Calculated properties

Calculations on a neutral vacancy on the oxygen sublattice (V<sub>O</sub>) (site 3 of 3) in FeTeO<sub>3</sub>F [P2<sub>1</sub>/c, No. 14] (48-atom supercell, referenced to the pure elements) with r2SCAN+rVV10 (remark: not the ground state; doubtful: it includes the strain energy of another functional's geometry) yield an E<sub>form</sub> of 3.65 eV.